Simulation summary

| Crystal | Space group | Case | Theory | Result |
|---|---|---|---|---|
| ScCuCr2S4 | P4/mmm | - | PBEsol | maximum spin magnetic moment on a single atom 0.765 μ_B |
| Rb2MnTe2 | Ibam, orthorhombic | (001)-plane biaxial strain: -2.25% | PBE | maximum spin magnetic moment on a single atom 4.683 μ_B; energy difference ΔE with respect to the unstrained lattice 4.891 meV/atom; average in-plane stress (tensile positive) -0.903 GPa |
| EuAu3Al7 | R-3c, rhombohedral | - | PBE+U | maximum spin magnetic moment on a single atom 6.710 μ_B |
| CaVS3 | P4mm, tetragonal | alternating spin-up and spin-down (100) planes | PBE | maximum spin magnetic moment on a single atom 0.001 μ_B |